DFT results

Crystal  Symmetry  System  Functional  Remark  Result
ordered Hf0.5Zr0.5O2(010) surface  Pc  t_film = 15.7 Å  PBE  doubtful: it includes the strain energy of another functional's geometry  E_surf 1.19 J/m^2
Al3N2P(100) surface  Imm2  t_film = 10.0 Å  LAK  -  ionization potential 5.73 eV